Computed values

r²SCAN gives La2MgNi2 intermetallic (Cmmm) a ΔE_f of -0.26 eV atom⁻¹. r²SCAN+U gives the strontium uranium molybdenum oxide Sr2UMoO6 (P21/c) a strontium electric field gradient (V_zz) of -4.80 ×10²¹ V/m², an EFG asymmetry parameter η at the Sr site of 0.30, a magnitude of the Sr quadrupole coupling constant of 35.4 MHz, a highest nuclear quadrupole resonance frequency of strontium of 5.86 MHz, a molybdenum electric field gradient (V_zz) of 0.57 ×10²¹ V/m² and an EFG asymmetry parameter η at the Mo site of 0.68. r²SCAN predicts that ZrV2Mo intermetallic (Immm) has a (ρλ)_max (worst transport axis) of 16.4 ×10⁻¹⁶ Ω m². r²SCAN gives ScPd3Au3 intermetallic (R-3) a DOS at the Fermi level (SOC included) of 0.48 per eV per atom. r²SCAN predicts that the copper zinc tungsten oxide CuZnW2O8 (P1) has a G-modulus of 52.8 GPa, an E of 139 GPa, a Poisson ratio of 0.31, a density of 7.83 g/cc, a bulk modulus −V(∂P/∂V) of 99.0 GPa and a universal anisotropy index (5G_V/G_R + K_V/K_R − 6) of 1.6. r²SCAN gives the zirconium vanadium carbide Zr2V2C3 (C2/m) a NN V–C separation of 1.99 angstrom and a NN Zr–C separation of 2.26 angstrom. r²SCAN gives Ti3Ru2Pt intermetallic (P4/mmm) a real dielectric function ε_1(633 nm) of 9.2 and an imaginary permittivity ε″ at 633 nm of 23. r²SCAN gives Na2GeO3 (Cmc21) a K_0 of 61 GPa. r²SCAN gives the rhodium iridium germanide RhIrGe2 (Pmn21) an average Bader charge of Rh of -0.37 e, an average Bader charge of Ir of -0.67 e and an average Bader charge of Ge of 0.52 e. r²SCAN predicts that the lithium calcium chromium nitride Li3CaCrN3 (R-3) has an electron eff. mass (ab plane) of 2.9 m₀. r²SCAN predicts that MgPd2Al2 intermetallic (P4/mbm) has an average Bader charge of Mg of 1.57 e, an average Bader charge of Pd of -2.29 e and an average Bader charge of Al of 1.50 e. r²SCAN predicts that W3Mo5 (Amm2) has an interband contribution to ε_2 at 0.5 eV of 26, an interband contribution to ε_2 at 0.75 eV of 24, an interband contribution to ε_2 at 1 eV of 21, an interband contribution to ε_2 at 1.25 eV of 18, an interband contribution to ε_2 at 1.5 eV of 20 and an interband contribution to ε_2 at 2 eV of 30. r²SCAN+rVV10 shifted to the HSE06 gap gives AuSe6Cl2 (P-1) a long-wavelength refractive index of 2.98, an optical dielectric constant of 8.90, a n(589 nm) of 2.84, an optical birefringence (λ → ∞) of 0.965, a birefringence at a wavelength of 589 nm of 0.817 and a direct-transition absorption onset at α = 1 × 10⁴ cm⁻¹ of 1.15 eV. r²SCAN predicts that Sc3Zn7Ga4 intermetallic (C2/m) has an interband contribution to ε_2 at 0.5 eV of 54, an interband contribution to ε_2 at 0.75 eV of 43, an interband contribution to ε_2 at 1 eV of 40, an interband contribution to ε_2 at 1.25 eV of 42, an interband contribution to ε_2 at 1.5 eV of 34 and an interband contribution to ε_2 at 2 eV of 25. r²SCAN predicts that YTiZn4 (F-43m) has a minimum Zn–Zn interatomic distance of 2.60 angstrom, a NN Ti–Zn separation of 3.07 angstrom and a NN Y–Zn separation of 3.07 angstrom. r²SCAN predicts that NbPd6In intermetallic (P4/mmm) has an elastic constant C11 of 267 GPa, an elastic constant C12 of 145 GPa, an elastic constant C13 of 143 GPa, an elastic constant C33 of 255 GPa, an elastic constant C44 of 92.7 GPa and an elastic constant C66 of 105 GPa.